We ran r2SCAN with HSE06 band edges on ScPd2Ga on AlN(10-10) (remark: this method failed its lab check) and found that its n-type SBH is 2.02 eV and its p-type SBH is 3.59 eV.